Calculated properties

Hf5Pt3 (P-4m2, #115) by r²SCAN-L => formation energy -0.69 eV/atom
Ca4PdPtAu2P4 (Imm2, #44) by DFT (PBEsol) => formation energy -1.02 eV/atom
CdZnPb2Sb4 (I-4) by DFT-LDA => formation energy 0.06 eV/atom
Ti6Mn3TlSn2 (Cmmm, #65) by PET-OMat-S (machine-learned potential) => formation energy -0.19 eV/atom
Au2CdI4 (P-42m) by DFT (PBEsol) => formation energy -0.35 eV/atom
A15 V3Sn by DFT (r2SCAN) => formation energy -0.11 eV/atom; vs experiment: formation enthalpy = -66.9 kJ/mol (cubic, 298 K)
RbCdIrBr4Cl2 (C2) by BEEF-vdW => formation energy -1.04 eV/atom
Pd5AgS (P4/mmm, #123) by PET-OMat-S (machine-learned potential) => formation energy -0.13 eV/atom
Sc4TiO8 (C2/m, #12) by DFT (r2SCAN) => formation energy -3.65 eV/atom
KCa2Cd2As3 (R-3m, #166) by LAK (remark: doubtful: it includes the strain energy of another functional's geometry) => formation energy -0.80 eV/atom
SrCaZnTe3 (Cmcm, #63) by PET-OMAD-S (machine-learned potential) => formation energy -1.22 eV/atom
calcium nitride fluoride (Fd-3m, #227) by DFT (PBEsol) => formation energy -2.11 eV/atom
Co3Al2Ga (P-3m1, #164) by hybrid DFT (HSE06) (remark: doubtful: it includes the strain energy of another functional's geometry) => formation energy -0.35 eV/atom
Zr5Li (P4/mmm, #123) by DFT-LDA => formation energy 0.08 eV/atom
ScZrP2 (P4/mmm) by RPA@r²SCAN => formation energy -1.55 eV/atom
TiPdCuIn (F-43m, #216) by DFT-LDA => formation energy -0.42 eV/atom
Cu2Al2SeSTe2 (C2) by vdW-DF2 => formation energy -0.64 eV/atom
NaLiCdI4 (P2/m, #10) by DFT (r2SCAN) => formation energy -1.26 eV/atom
Ag3Pt (I4/mmm, #139) by r²SCAN+SOC => formation energy 0.01 eV/atom
Tl3NbO4 (Imm2, #44) by DFT (PBEsol) => formation energy -1.55 eV/atom
Rb4K2Au4BrCl (Imm2, #44) by DFT (PBEsol) => formation energy -0.69 eV/atom
TlCu3SeS (C2/m, #12) by WC (remark: doubtful: it includes the strain energy of another functional's geometry) => formation energy -0.19 eV/atom
Ti2SiC MAX phase by OFR2 => formation energy -0.88 eV/atom
Co8SiGe (P4/m) by PET-OMat-S (machine-learned potential) => formation energy -0.13 eV/atom